Within DFT-PBEsol, Fe2CuSe4 (C2/m) is found to have a lowest optical phonon at the zone centre (negative if imaginary) of 81.26 cm⁻¹. PtNiOCl2 (C2/c) was studied in DFT-PBEsol, where its lowest optical phonon at the zone centre (negative if imaginary) equals 87.15 cm⁻¹. Within PET-OMat-S (machine-learned potential), GaAg2PtSc4 (R-3m) is found to have a lowest optical phonon at the zone centre (negative if imaginary) of 47.99 cm⁻¹. Within PET-MAD-S 1.6 (machine-learned potential), Cu4HF3 (Pm-3m) is found to have a lowest optical phonon at the zone centre (negative if imaginary) of -367.4 cm⁻¹. Within MACE-MPA-0 (machine-learned potential), Ni5CrP (P4/mmm) is found to have a lowest optical phonon at the zone centre (negative if imaginary) of 137.1 cm⁻¹. Within MACE-MPA-0 (machine-learned potential), NiPdCo2Fe4 (P4mm) (remark: doubtful: it relaxed to a cell whose proportions differ from the given one's by over 8%) is found to have a lowest optical phonon at the zone centre (negative if imaginary) of 82.58 cm⁻¹. Within DFT-PBEsol, IrTa (P4/nmm) is found to have a lowest optical phonon at the zone centre (negative if imaginary) of 83.69 cm⁻¹. In3Cu3Pd2 (P-62m) was studied in MACE-MPA-0 (machine-learned potential) (remark: doubtful: it relaxed to a cell whose proportions differ from the given one's by over 8%), where its lowest optical phonon at the zone centre (negative if imaginary) equals 49.19 cm⁻¹. CuCo2Zn2O5 (Amm2) was studied in PET-OMat-S (machine-learned potential), where its lowest optical phonon at the zone centre (negative if imaginary) equals -265.5 cm⁻¹. Within r²SCAN+D3(BJ), C2H6Cd (P21/c) is found to have a lowest optical phonon at the zone centre (negative if imaginary) of 24.24 cm⁻¹. Al3Au4La (P4/mmm) was studied in DFT-PBEsol, where its lowest optical phonon at the zone centre (negative if imaginary) equals 37.82 cm⁻¹. Within DFT-r2SCAN, TiMoCN (P4/mmm) is found to have a lowest optical phonon at the zone centre (negative if imaginary) of 178.1 cm⁻¹. zinc silicon nitride (R-3m) was studied in PET-OMAD-S (machine-learned potential), where its lowest optical phonon at the zone centre (negative if imaginary) equals -62.60 cm⁻¹. Pd2Co (Immm) was studied in SevenNet-0 (machine-learned potential), where its lowest optical phonon at the zone centre (negative if imaginary) equals 107.8 cm⁻¹. GaIn4AsSb4 (Cm) was studied in MACE-MPA-0 (machine-learned potential), where its lowest optical phonon at the zone centre (negative if imaginary) equals 42.66 cm⁻¹. PbGeAs2 (P-4m2) was studied in vdW-DF (remark: doubtful: it relaxed to a cell whose proportions differ from the given one's by over 8%), where its lowest optical phonon at the zone centre (negative if imaginary) equals 34.17 cm⁻¹. Within DFT-PBEsol, Zn2Ni4CoFeC2 (I4/mmm) is found to have a lowest optical phonon at the zone centre (negative if imaginary) of 71.55 cm⁻¹. Within PET-OMat-S (machine-learned potential), ScTiNi (P-62m) is found to have a lowest optical phonon at the zone centre (negative if imaginary) of 97.80 cm⁻¹. PdPtCo2 (Pmmm) was studied in DFT-PBEsol, where its lowest optical phonon at the zone centre (negative if imaginary) equals 95.93 cm⁻¹. Within DFT-PBEsol, NbVPt14 (P-1) is found to have a lowest optical phonon at the zone centre (negative if imaginary) of 77.68 cm⁻¹. PtPdSi2 (P4mm) was studied in DFT (LDA), where its lowest optical phonon at the zone centre (negative if imaginary) equals 119.8 cm⁻¹. Si5Ge6C (Pm) was studied in PET-OMAD-S (machine-learned potential), where its lowest optical phonon at the zone centre (negative if imaginary) equals 67.02 cm⁻¹. Al6Ag2NiRu (Amm2) was studied in PET-OMat-S (machine-learned potential), where its lowest optical phonon at the zone centre (negative if imaginary) equals -73.17 cm⁻¹. BeMgGe2P4 (I-4) was studied in DFT-PBEsol, where its lowest optical phonon at the zone centre (negative if imaginary) equals 107.5 cm⁻¹.